Simulation summary

[rev-vdW-DF2] a bilayer of GaSe-type In2SSe (Se-In-In-S from the bottom) on GaSe-type In2SSe (S-In-In-Se from the bottom) midway between AbbA BaaB and AbbA CbbC stacking, sites lettered from the bottom, anions in capitals (remark: not checked against measurements; sensitive to the choice of valence shells): E − E(AbbA BaaB) = 15.21 meV per unit cell, interlayer distance between facing atomic planes = 3.175 Å